* Ir(111)-(2×2)-O (θ = 1/4, fcc sites), surface Ir atom (bonded to H and 9 Ir, and to Si of the adsorbate; 1.1 Å below the adsorbate-free surface's top heavy atom; one of 4 alike) beside reacted Si2H6 (split into HOSi (with O from the slab, on Ir), 4 × H (on Ir) and SiH (on Ir and O)), θ = 0.98 nm⁻²: r2SCAN on r2SCAN+rVV10 geometries (remark: other products may be lower) Ir Bader charge (ground state) -0.41 e, Bader atomic charge q(Ir) in the core-hole final state, hole charge counted -0.53 e, max–min spread in initial-state Ir 4f7/2 chemical shifts among like atoms 0.21 eV